DFT results

r2SCAN predicts that Mn3Co3Ni2 (Immm, orthorhombic) has a magnetic moment per atom of 1.78 μB/atom.

PBEsol+D3(BJ) predicts that Mg2Si (Fm-3m) (+1.6% uniaxial strain along [111]) has a lowest q = 0 optical phonon frequency ν_opt (minus sign if imaginary) of 279.2 cm⁻¹.